DFT results

r2SCAN on r2SCAN+rVV10 geometries gives a surface C atom (bonded to 3 H, and to F of the adsorbate; 0.9 Å below the adsorbate-free surface's top heavy atom) beside reacted F2 (split into F (on Si) and CH3F (with CH3 from the slab, with no bond to the surface)) on α-cristobalite SiO2(101) surface with 2.4 OSi(CH3)3 and 2.4 OH groups per nm² (surface coverage 0.61 nm⁻²) (remark: one of several forms of this termination; other products may be lower) an atoms-in-molecules (AIM) charge on C in the ground state of 0.49 e and a C Bader charge (core-hole state, incl. hole charge) of -0.48 e.